With BEEF-vdW, we obtain for the (101) surface of PuTe2 (plutonium ditelluride) (P4/nmm, no. 129) (thickness t = 7.8 Å) a density of states within about 0.2 eV of the Fermi level of 2.100 states/eV per atom, a spin polarisation near the Fermi level of 98.99 % and a largest spin moment on one atom of 5.322 μB. With HSE06, we obtain for SrCaInN (Cmcm) a density of states within about 0.2 eV of the Fermi level of 0.228 states/eV per atom. Calculations on VGa3 (100) (I4/mmm, no. 139) (thickness t = 7.4 Å) with WC yield a density of states within about 0.2 eV of the Fermi level of 0.773 states/eV per atom. With HSE12s, we obtain for Mg3La4Sc (110) (P4/mmm, no. 123) (thickness t = 13.7 Å) a density of states within about 0.2 eV of the Fermi level of 1.056 states/eV per atom. Calculations on the (11-20) surface of Fe (P6/mmm) (9.5 Å film) with MGGAC yield a density of states within about 0.2 eV of the Fermi level of 0.823 states/eV per atom, a spin polarisation near the Fermi level of -70.45 % and a largest spin moment on one atom of 2.888 μB. With optB86b-vdW, we obtain for the (110) surface of Sb3Te2Se2 (C2/m) (12.2 Å film) a density of states within about 0.2 eV of the Fermi level of 0.290 states/eV per atom. With PBEsol, we obtain for MgZrCo2 (110) (Fm-3m, no. 225) (thickness t = 4.3 Å) a density of states within about 0.2 eV of the Fermi level of 0.956 states/eV per atom. With r2SCAN+D3(BJ), we obtain for an ultrathin sheet of HfTe (P4/nmm, no. 129) (3-layer stack) a density of states within about 0.2 eV of the Fermi level of 0.604 states/eV per atom. Calculations on Ru2CuAl3 (010) (Cmmm, no. 65) (thickness t = 12.5 Å) with BEEF-vdW yield a density of states within about 0.2 eV of the Fermi level of 0.367 states/eV per atom. With vdW-DF-cx, we obtain for Au2AgZn (10-10) (R-3m, no. 166) (thickness t = 8.4 Å) (remark: doubtful: the cells may differ in a second way, such as a distortion that only some of them made, so their differences needn't come from the stated change) a density of states within about 0.2 eV of the Fermi level of 0.273 states/eV per atom. Calculations on Nb5Ir4Rh (101) (P4/mmm, no. 123) (thickness t = 11.2 Å) with HSE06 yield a density of states within about 0.2 eV of the Fermi level of 0.576 states/eV per atom. With r²SCAN, we obtain for NiAuZn3 (010) (P2_1/m, no. 11) (thickness t = 3.7 Å) a density of states within about 0.2 eV of the Fermi level of 0.411 states/eV per atom. With LDA, we obtain for Zr8Au (100) (I4/mmm, no. 139) (thickness t = 14.3 Å) a density of states within about 0.2 eV of the Fermi level of 1.331 states/eV per atom. With optB88-vdW, we obtain for Y3PdAg2 (110) (P4/mmm, no. 123) (thickness t = 5.0 Å) a density of states within about 0.2 eV of the Fermi level of 0.987 states/eV per atom. Calculations on VMoRu (100) (P4/nmm, no. 129) (thickness t = 6.0 Å) with r²SCAN yield a density of states within about 0.2 eV of the Fermi level of 0.907 states/eV per atom. With HSE12, we obtain for Ga8Sn (101) (I4/mmm, no. 139) (thickness t = 8.0 Å) (remark: doubtful) a density of states within about 0.2 eV of the Fermi level of 0.195 states/eV per atom. Calculations on the (110) surface of Ta3Ag2 (I4/mmm) (9.5 Å film) with PBEsol yield a density of states within about 0.2 eV of the Fermi level of 0.610 states/eV per atom. Calculations on NiSi2P3 (Imm2, no. 44) with LDA yield a density of states within about 0.2 eV of the Fermi level of 0.236 states/eV per atom. Calculations on the (110) surface of MgPdAu6 (Fmmm) (11.7 Å film) with MGGAC yield a density of states within about 0.2 eV of the Fermi level of 0.326 states/eV per atom. Calculations on the (110) surface of Sc4TiIr5 (P4/mmm) (8.7 Å film) with r²SCAN yield a density of states within about 0.2 eV of the Fermi level of 0.655 states/eV per atom. With HSE06, we obtain for ordered In0.5Ga0.5S0.25Te0.75 (R3m, no. 160) a density of states within about 0.2 eV of the Fermi level of 0.309 states/eV per atom. Calculations on a thin (110)-oriented layer of Ti4AgZn (thickness ~8 Å, Cu replacing the outermost Ag atoms) with HSEsol yield a density of states within about 0.2 eV of the Fermi level of 0.435 states/eV per atom, a spin polarisation near the Fermi level of 20.96 % and a largest spin moment on one atom of 1.165 μB. Calculations on the (110) surface of Ta3W5 (P4/mmm) (9.0 Å film) with PBEsol (remark: doubtful) yield a density of states within about 0.2 eV of the Fermi level of 0.714 states/eV per atom. With HSE03, we obtain for Mg3YSc3 (0001) (P6_3/m, no. 176) (thickness t = 7.8 Å) a density of states within about 0.2 eV of the Fermi level of 1.481 states/eV per atom.